DFT results

PET-OMAD-S (machine-learned potential) gives Rb3AgMg4Sb4 [I4mm, No. 107] a highest zone-centre vibration of the computed cell of 294.1 cm⁻¹.
WC gives ZnLaAg2 [R-3m, No. 166] a volume of 22.0 Å³/atom.